Q: What does r2SCAN+rVV10 give for KNa7Be4I16 (Pm)?
A: The heat of formation is -1.10 eV atom⁻¹.

Task: estimate the r2SCAN+rVV10 result for palladium thiophosphate (P-3m1).
Answer: heat of formation -0.38 eV atom⁻¹

Q: What does r2SCAN+D4 give for LiLuC (Pnma)?
A: The heat of formation is -0.27 eV atom⁻¹.

Q: What does r2SCAN+rVV10 give for NaTlCl2 (Fd-3m)?
A: The heat of formation is -1.64 eV atom⁻¹.